Calculated properties

- cubic MnAl<sub>4</sub> intermetallic [Im-3m], lattice fixed to that of MnGa<sub>4</sub>: DFT (LDA) total magnetic moment per atom 0.00 μB/atom
- V2MnRu3 [P4/mmm]: AM05 (remark: not the ground state) total magnetic moment per atom 0.72 μB/atom